DFT results

| crystal | symmetry | case | method | remark | result |
|---|---|---|---|---|---|
| CsRbBr<sub>2</sub>F<sub>2</sub> | I4mm | (1 0 0) facet, 6.2 Å thick film | DFT (PBEsol) | - | EA 3.5 eV |
| SnGe<sub>9</sub>Si<sub>2</sub> | P-4m2 | neutral germanium-on-tin antisite (Ge<sub>Sn</sub>), 48 atoms per supercell, pure elements as reference | HSE06 hybrid DFT | doubtful: it includes the strain energy of another functional's geometry | formation energy -0.3 eV |
| stannite Cu2CdSnS4 | I-42m | Ti substituting for Sn, 1 in 4 | HSE06 hybrid DFT | - | lattice parameter a 5.601 Å; cell parameter along the c axis 10.84 Å; ⟨d⟩ from the doped site to its 4 NNs 2.285 Å; atomic volume change ΔΩ/Ω<sub>0</sub> -1.300 % |
| Bi<sub>2</sub>Ge<sub>2</sub>O<sub>7</sub> | C2/m | (1 1 0) facet, 17.0 Å thick film | DFT (PBEsol) | - | surface energy per unit area 0.5 J/m² |
| Fe<sub>2</sub>Rh<sub>2</sub>Pt<sub>5</sub> intermetallic | Fmmm | (0 1 0) facet, 11.4 Å thick film | DFT (PBEsol) | - | DOS near E<sub>F</sub> (about ±0.2 eV) 1.224 states/eV per atom; near-E<sub>F</sub> spin polarization -8.30 %; largest single-site spin moment (m<sub>max</sub>) 3.033 μB |
| Mg<sub>6</sub>InAl intermetallic | P4/mmm | neutral indium vacancy defect (v<sub>In</sub>), 32-atom supercell | HLE17 | - | DOS near E<sub>F</sub> (about ±0.4 eV) 0.399 states/eV per atom |
| Ta<sub>3</sub>Ni<sub>2</sub> intermetallic | I4/mmm | neutral tantalum vacancy defect (v<sub>Ta</sub>) (13-fold site), 25-atom supercell | MS1 | - | DOS near E<sub>F</sub> (about ±0.4 eV) 0.854 states/eV per atom |
| Ti5Pd | Cmmm | - | PET-OMat-S (machine-learned potential) | - | heat of formation -0.2 eV/atom |
| hafnium nitride (Hf<sub>4</sub>N<sub>5</sub>) | I4/m | - | r2SCAN meta-GGA | - | lattice parameter a 7.158 Å; cell parameter along the c axis 4.409 Å |
| scandium sulfide (ScS) | P6<sub>3</sub>/mmc | titanium substitutional on scandium (Ti<sub>Sc</sub>), on 1 of 18 sublattice sites | optB88-vdW | doubtful: it includes the strain energy of another functional's geometry | energy of substitution 1.2 eV |
| titanium niobium aluminum carbide (Ti<sub>3</sub>NbAl<sub>2</sub>C<sub>2</sub>) | P3m1 | - | DFT (PBEsol) | - | DOS near E<sub>F</sub> (about ±0.4 eV) 0.388 states/eV per atom |
| CsKZnSn | Amm2 | Ba substituting for K, 1 in 8 | HSE06 hybrid DFT | doubtful: it includes the strain energy of another functional's geometry | energy of substitution -0.1 eV |
| Mg<sub>8</sub>Ag<sub>6</sub>Sn intermetallic | - | (10-11)-oriented film, ~13 Å thick, indexed on the ordered crystal's axes, outermost Ag replaced by Pd | DFT (PBEsol) | - | vacuum work function 4.0 eV |
| Mg2Al2S2Se3 | - | neutral Al-on-Mg antisite in a sheet, 36-atom cell | HISS | - | calculated width of the largest electronic gap close to E<sub>F</sub> 2.542 eV; calculated electronic gap between occupied and empty levels 0.000 eV |
| MgZr<sub>3</sub>Pt<sub>2</sub>PdIn<sub>2</sub> | Amm2 | (0 1 0) facet, 19.6 Å thick film | v2-sregTM | - | calculated electronic band gap 0.0 eV |
| barium rhodium germanide (BaRh<sub>3</sub>Ge<sub>2</sub>) | P6/mmm | arsenic substitutional on germanium (As<sub>Ge</sub>), on 1 of 12 sublattice sites | HSE06 hybrid DFT | - | energy of substitution -0.2 eV |